1. (001) Hf3C2N surface (Immm), 19.4 Å film: PBE density of states within about 0.2 eV of the Fermi energy 0.256 states/eV per atom
2. ReSb4 (P-1), (010) surface, 19.4 Å film: optB88-vdW density of states within about 0.2 eV of the Fermi energy 0.428 states/eV per atom
3. (010) ordered NiGe0.5Si0.5 surface (Pmc21), 5.6 Å film: PBE density of states within about 0.2 eV of the Fermi energy 0.641 states/eV per atom
4. (110) TiTaRu2 surface (P4/mmm), 6.5 Å film: PBE density of states within about 0.2 eV of the Fermi energy 0.777 states/eV per atom
5. tetrataenite (NiFe), (110) facet, 8.7 Å film: PBEsol density of states within about 0.2 eV of the Fermi energy 0.906 states/eV per atom, spin polarisation in the vicinity of the Fermi level -52.28 %, max. atomic spin moment ms 2.905 μB
6. (0001) Au2InGa2 surface (P63/mmc), 13.2 Å film: PBE (remark: doubtful) density of states within about 0.2 eV of the Fermi energy 0.430 states/eV per atom
7. TaSnTe4 (P2/m), sheet, 1 layer: PBE+D3(BJ) (remark: doubtful) density of states within about 0.2 eV of the Fermi energy 0.289 states/eV per atom
8. TaC, (001) slab, about 11 Å thick, with Hf for the outermost Ta: r²SCAN density of states within about 0.2 eV of the Fermi energy 0.292 states/eV per atom
9. Fe3Co2Ni (P4/mmm), (110) surface, 4.1 Å film: PBEsol density of states within about 0.2 eV of the Fermi energy 0.706 states/eV per atom, max. atomic spin moment ms 2.946 μB
10. AlB2-type MoB2: LDA density of states within about 0.2 eV of the Fermi energy 0.498 states/eV per atom, mean Fermi speed 6.373 10⁵ m/s
11. VO2, (100) slab, about 9 Å thick: r²SCAN density of states within about 0.2 eV of the Fermi energy 0.334 states/eV per atom, spin polarisation in the vicinity of the Fermi level 100 %, max. atomic spin moment ms 1.139 μB
12. (11-20) δ1-MoN surface, 8.6 Å film: LDA density of states within about 0.2 eV of the Fermi energy 0.610 states/eV per atom